Calculated properties

DFT-PBE run on hcp lanthanum, (0001) face, 9.1 Å film finished: γ_surf = 0.75 J m⁻²
DFT-r2SCAN run on AlIn5P6 (space group P-4m2), neutral aluminum-on-indium antisite defect (Al_In) (site 3 of 3), 24-atom cell, from the pure elements (remark: doubtful: it includes the strain energy of another functional's geometry) finished: defect formation enthalpy ΔHf = -0.55 eV